Calculated properties

Formula, Space group, Functional, Energy separation between the two highest valence bands [eV]
Na4BaBr6, Cmcm, r2SCAN+rVV10, 0.00
RbZnO, Immm, r2SCAN+rVV10, 1.04
Rb2Li2PbO4, C2/m, r²SCAN, 0.11
BaSiB2Se6, P1, r²SCAN, 0.17